Calculated properties

r²SCAN+D4 gives PNH₂F₂ (P2₁/c) a calculated band gap Eg of 4.89 eV. r²SCAN+U+rVV10 predicts that TiMnBr₅ (C2/m) has a calculated band gap Eg of 1.94 eV. r²SCAN+U gives YFe2AsF4 (C2) a calculated band gap Eg of 1.38 eV. HSE06 gives Bi₂AgCuBa₂ (P-6m2) a calculated band gap Eg of 0.00 eV. DD-r²SCANH gives VK₃O₄ (P2₁3) a calculated band gap Eg of 7.98 eV. r²SCAN+D4 predicts that AcTeBr (P4/nmm) has a calculated band gap Eg of 1.16 eV. HSE06 gives PbZrB₂O₆ (R-3) a calculated band gap Eg of 5.44 eV. HSE06 gives CsTl4F5 (I-4) a calculated band gap Eg of 4.20 eV. r2SCAN predicts that NiCo₂Ca₂Ge₅ (Ibam) has a calculated band gap Eg of 0.00 eV. PBE gives KCdBi (P4/nmm) a calculated band gap Eg of 0.00 eV. HSE06 predicts that GaCoLiH₅ (P4/nmm) has a calculated band gap Eg of 0.12 eV. r2SCAN predicts that ScY₇O₁₂ (R-3) has a calculated band gap Eg of 4.92 eV.